Computed values

- Ba$_2$UCu$_2$S$_5$ in C2/m: GGA-PBEsol (remark: without LO-TO splitting) highest phonon wavenumber at q = 0 (without LO–TO splitting) 350 1/cm
- MgCu$_2$SiSSe$_3$ in Cm: HSE lattice parameter a 7.940 Å, unit-cell parameter b 7.968 Å, cell length c 6.671 Å, volumetric mass density 4.361 g cm⁻³, avg. NN distance r$_{NN}$ 2.283 Å, lattice angle β of the conventional cell 126.0 degrees
- Rb$_2$TeBr$_2$Cl$_2$I$_2$ in C2/m, -3% uniaxial strain parallel to [010]: r²SCAN (remark: doubtful) conduction-band effective mass 0.51 m0
- H8Mn3P2O12 in P21/c: HSE (remark: not the ground state) volumetric mass density 2.998 g cm⁻³, avg. NN distance r$_{NN}$ 1.343 Å, lattice parameter a 9.405 Å, unit-cell parameter b 4.754 Å, cell length c 10.73 Å, lattice angle β of the conventional cell 99.72 degrees [measured: density = 2.96 g/cm³ (metaswitzerite, calculated from X-ray cell)]